When interstitial H near the interface of amorphous Al2O3 on amorphous SiO2 (2.1 Å into the amorphous Al2O3 from interface 1, bonded to 1 O at charge +1, bonded to 2 Al at charge -1) is calculated with TASK (remark: one site in one model; shallow levels aren't counted; its depth differs with its charge), the stable charge state q at EF = EV (amorphous Al₂O₃) is 1 e and the q(EF = E_CBM), a-Al₂O₃ is -1 e.